We ran r2SCAN on Pt2Rh2Re (#12) and found that its incompressibility is 306 GPa. We ran HSE06 on CdCrO5P (#15) and found that its mean atomic volume is 11 Å3/atom. When AlNi2Th (#194) is calculated with r2SCAN, the mean atomic volume is 17 Å3/atom. When GaMg2 (#190) is calculated with r2SCAN, the incompressibility is 52 GPa. When Ti3Si (#194) is calculated with r2SCAN, the crystal density is 4.61 g/cm3, the ΔE vs. competing phases is 59 meV/atom, the E_coh is 5.16 eV per atom and the DOS at EF is 0.82 per eV per atom. We ran r2SCAN on a (01-15)-oriented GaCo5Mn4 surface (#166) and found that its surface energy per unit area is 2.2 J/m2. When RaSbO2Cl (#63) is calculated with r2SCAN+rVV10, the net magnetization is 0.0 Bohr magnetons per atom. When ilmenite NaBiO3 (R-3) is calculated with AFQMC on cohesion (against r2SCAN), the AFQMC correction to the cohesive energy is -0.02 eV per atom.